Formula & Space group & Method & Result \\
\hline
cubic Y6ScSe8 & Fm-3m, cubic & r²SCAN+rVV10 & mean Bader basin volume (Y) 15.7 Å³; mean Bader basin volume (Sc) 11.7 Å³; mean Bader basin volume (Se) 32.9 Å³ \\
orthorhombic Rb3TaO4 & Pnma, orthorhombic & DFT (r2SCAN) & mean Bader basin volume (Rb) 26.9 Å³; mean Bader basin volume (Ta) 12.3 Å³; mean Bader basin volume (O) 20.2 Å³ \\
rhombohedral Na2TlCeBr6 & R3, rhombohedral & r²SCAN+U & mean Bader basin volume (Na) 10.0 Å³; mean Bader basin volume (Tl) 33.8 Å³; mean Bader basin volume (Ce) 21.5 Å³; mean Bader basin volume (Br) 43.9 Å³ \\
trigonal SbS & P-3m1, trigonal & r²SCAN+rVV10 & mean Bader basin volume (Sb) 24.6 Å³; mean Bader basin volume (S) 27.0 Å³ \\
orthorhombic CaNi6In6 & Immm, orthorhombic & DFT (r2SCAN) & mean Bader basin volume (Ca) 12.8 Å³; mean Bader basin volume (Ni) 14.3 Å³; mean Bader basin volume (In) 19.1 Å³ \\
monoclinic Zn6Ga5 & C2/m, monoclinic & DFT (r2SCAN) & mean Bader basin volume (Zn) 15.5 Å³; mean Bader basin volume (Ga) 17.9 Å³ \\
rhombohedral RbCeON & R3m, rhombohedral & DFT (r2SCAN) & mean Bader basin volume (Rb) 24.8 Å³; mean Bader basin volume (Ce) 16.8 Å³; mean Bader basin volume (O) 16.4 Å³; mean Bader basin volume (N) 17.1 Å³ \\
monoclinic CsTlTiSe3 & C2/m, monoclinic & r²SCAN+rVV10 & mean Bader basin volume (Cs) 38.9 Å³; mean Bader basin volume (Tl) 33.9 Å³; mean Bader basin volume (Ti) 11.1 Å³; mean Bader basin volume (Se) 40.2 Å³ \\
orthorhombic lithium iron nitride & Ibam, orthorhombic & DFT (r2SCAN) & mean Bader basin volume (Li) 3.0 Å³; mean Bader basin volume (Fe) 10.1 Å³; mean Bader basin volume (N) 17.9 Å³ \\
GaRhSe3 & P21/m & r²SCAN+rVV10 & mean Bader basin volume (Ga) 15.2 Å³; mean Bader basin volume (Rh) 15.6 Å³; mean Bader basin volume (Se) 27.6 Å³ \\
LaAgOS & Pcca & DFT (r2SCAN) & mean Bader basin volume (Ag) 19.4 Å³; mean Bader basin volume (La) 19.5 Å³; mean Bader basin volume (O) 13.0 Å³; mean Bader basin volume (S) 25.5 Å³ \\
C2H2N4O12 & P21/c & r²SCAN+rVV10 & mean Bader basin volume (C) 5.1 Å³; mean Bader basin volume (H) 4.5 Å³; mean Bader basin volume (N) 6.0 Å³; mean Bader basin volume (O) 14.3 Å³ \\